Computed values

| Formula | Symmetry | Case | Theory | Remark | Result |
|---|---|---|---|---|---|
| magnesium orthovanadate (Mg$_{3}$V$_{2}$O$_{8}$) | R-3m | interstitial hydrogen, growth conditions giving the lowest defect formation energy | r2SCAN with HSE06 band edges | - | E$_{form}$ at the VBM (q = +1) -2.43 eV; E$_{form}$ at the VBM (q = 0) 0.71 eV |
| Zr2N2S | P-3m1 | (01-11) surface, ending in N over Zr, from the bulk band edges | DFT-HSE06 | - | ionization potential 5.5 eV |
| CsCl-type iron rhodium(100) surface | - | a half-occupied layer of Fe termination above Rh | DFT-r2SCAN | - | surface energy γ 2.6 J m-2 |
| Ba$_{6}$IrO$_{2}$ | C2/c | - | r2SCAN+rVV10 | - | J$_{s}$ 0.020 T; spin polarization at E$_{F}$ 10 % |
| Ba$_{3}$Si$_{4}$P$_{6}$ | P2$_{1}$/m | interstitial hydrogen, growth conditions giving the lowest defect formation energy | r2SCAN with HSE06 band edges | - | formation energy (E$_{F}$ = E$_{g}$/2) 0.85 eV |
| diamond cubic silicon | - | substitutional indium impurity neighboring interstitial copper | DFT-HSE06 | shallow levels aren't counted | charge state stable across the entire band gap 0 e |
| Ca$_{3}$SiN$_{3}$F(001) surface | C2/c | CaF termination above N | DFT-r2SCAN | The ionisation energy lies outside the usual range, so it may be wrong | surface energy γ 1.0 J m-2 |
| YBiO$_{3}$ | Pnma | neutral oxygen monovacancy, 4c site (0.45, 0.25, 0.65), under O-rich conditions | DFT-r2SCAN | - | defect formation energy 4.5 eV |
| GaAl$_{4}$Sb$_{5}$ | Imm2 | gallium monovacancy | DFT-HSE06 | further charges may be stable | transition level ε(-2/-1) measured from the VBM 0.76 eV; transition level ε(-2/-1) measured down from the CBM 0.84 eV; transition level ε(-3/-2) measured from the VBM 1.00 eV; transition level ε(-3/-2) measured down from the CBM 0.60 eV |
| CrTa$_{2}$S$_{6}$ | C2/m | - | r2SCAN+rVV10 | - | absolute local spin moment on Cr including SOC 2.55 μ_B; total spin mag. moment incl. SO coupling 2.63 μB per formula unit |
| tetragonal strontium molybdate | - | neutral oxygen monovacancy, at the O-rich extreme | DFT-r2SCAN | - | unrelaxed E$_{form}$ 5.57 eV; change in total magnetic moment 0.0 μ_B |
| ZnVO$_{3}$(01-2) surface | P-1 | 2 O termination above ZnV, 2 O and VO$_{2}$ | DFT-r2SCAN | - | work function Φ 5.0 eV |
| TmSb | Fm-3m | (111) surface, ending in half a plane of Sb over Tm | r2SCAN+rVV10 | - | Δz of surface Sb (positive away from the slab center) 0.03 Å |
| monoclinic zirconia | - | substitutional lanthanum on the zirconium site neighboring substitutional strontium on the zirconium site | PBE0 | the host may rearrange around La_Zr–Sr_Zr(-1) | transition level ε(-3/-1) measured from the VBM 2.11 eV |
| CdZn2Te3 | Cc | F on Te's site, site 4a at 0.13 0.26 0.87 | r2SCAN+rVV10 with HSE06 band edges | - | transition level ε(-1/+1) measured from the VBM 1.11 eV; transition level ε(-1/+1) measured down from the CBM 0.90 eV |
| SrCa$_{3}$F$_{8}$(221) surface | Pm-3m | a half-occupied layer of F termination above 2 Ca and, on the other side, a half-occupied layer of F termination above SrCa | DFT-r2SCAN | - | averaged surface energy E$_{surf}$ 0.58 J m-2; position of filled surface states above the valence band edge 0.26 eV; mean direction-averaged surface stress (tensile positive) 1.1 N/m |
| CdSiP2 | I-42d | O on P's site | r2SCAN with HSE06 band edges | further charges may be stable | free-to-bound emission linewidth at room temperature (hole capture in charge state -1) 0.33 eV |
| Mn$_{x}$Co$_{1-x}$Pt$_{3}$ (x = 0.5) | Pm-3m | disordered solid solution | DFT-r2SCAN | - | average volume per atom 15 Å³ per atom |
| Ba2CaWO6 | I4/m | N on O's site, site 4e at 0 0 0.27 | r2SCAN with HSE06 band edges | further charges may be stable | 300 K emission peak width (FWHM) for capture of a CBM electron by the 0 charge state 0.74 eV |
| rock-salt magnesium oxide | - | substitutional scandium on the magnesium site neighboring interstitial hydrogen | DFT-r2SCAN | - | metastable transition level ε(+1/+2) measured from the VBM 3.98 eV; metastable transition level ε(0/+1) measured from the VBM 2.33 eV |
| CaCuAs | P63/mmc | (10-11) surface, ending in half a plane of Ca over Cu | DFT-r2SCAN | - | calculated electronic band gap of the surface 0.12 eV |
| InAlN2 | I-42d | (110) surface, ending in N over InAl | DFT-r2SCAN | - | Δz of surface N (positive away from the slab center) 0.00 Å |
| fergusonite lanthanum niobate | C2/c | interstitial hydrogen, growth conditions giving the lowest defect formation energy | r2SCAN with HSE06 band edges | - | E$_{form}$ at the VBM (q = +1) -2.21 eV; E$_{form}$ at the VBM (q = 0) 2.07 eV; E$_{form}$ at the VBM (q = -1) 5.65 eV |
| wurtzite ZnO | P63mc | Na on Zn's site | DFT-HSE06 | a level of Na_Zn may be missing; shallow levels aren't counted | charge state stable across the entire band gap -1 e |
| orthorhombic calcium titanate | Pnma | substitutional erbium on the calcium site, growth conditions giving the lowest defect formation energy | r2SCAN with HSE06 band edges | further charges may be stable; By its imaginary polar vibration the perfect crystal would distort at 0 K, and these numbers are for the undistorted form | E$_{form}$ at the VBM (q = +1) -3.83 eV; E$_{form}$ at the VBM (q = 0) 0.09 eV |
| SrBe$_{13}$(111) surface | Fm-3c | 3 Be termination above Sr | DFT-r2SCAN | - | work function Φ 3.5 eV |
| Ba$_{2}$Sn(100) surface | Pnma | Ba termination above Ba | DFT-r2SCAN | - | direction-averaged surface stress (tensile positive) 0.6 N/m |
| RuSi$_{1-x}$Al$_{x}$ (x = 0.5) | Pm-3m | disordered solid solution | DFT-r2SCAN | - | avg. NN spacing (Ru–Si) 2.52 Å; avg. NN spacing (Ru–Al) 2.57 Å |
| strontium orthostannate (Sr$_{2}$SnO$_{4}$) | P4$_{2}$/ncm | neutral strontium monovacancy, at the Sr-rich extreme | DFT-r2SCAN | - | defect formation energy 9.3 eV |
| cadmium pertechnetate (CdTc$_{2}$O$_{8}$) | P-3m1 | - | r2SCAN+rVV10 | - | calculated minimum direct band gap 3.69 eV |
| ScGa$_{7}$N$_{8}$ | Cm | substitutional magnesium on the scandium site | DD-RSH-CAM | further charges may be stable | 300 K emission peak width (FWHM) for capture of a CBM electron by the 0 charge state 0.53 eV |
| Sc$_{4}$C$_{3}$ | I-43d | carbon self-interstitial | r2SCAN with HSE06 band edges | further charges may be stable | zero-phonon energy for electron capture at a centre of charge -1 0.86 eV; lattice reorganization energy λ (e⁻ capture, initial q = -1) 0.20 eV; avg. phonon energy (e⁻ capture at q = -1) 66 meV; lower limit of the Huang-Rhys parameter for electron capture at q = -1 3.0; classical activation energy for non-radiative electron capture by a centre of charge -1 0.55 eV; free-to-bound emission peak (radiative electron capture, initial q = -1) 0.66 eV |